1. pristine (110) facet of Mo, ordered monolayer of the phosphonic acid C11H26NO3P (R-PO(OH)2 → RPO3H* + ½ H2, R = 11-aminoundecyl), grafting density 3.58 molecules/nm², 1 per simulation cell: rev-vdW-DF2 (remark: this kind of calculation missed its lab check) monolayer thickness (from the uncoated surface's top atom to the molecules', not counting H) 12.2 Å